Computed values

monoclinic MgBi$_{2}$O$_{6}$ (magnesium bismuth oxide) (space group C2/m)
functional: PBEsol
remark: doubtful: two programs disagree under PBEsol
refractive index n (λ = 589 nm): 2.640
imaginary part of the refractive index at 193 nm: 0.884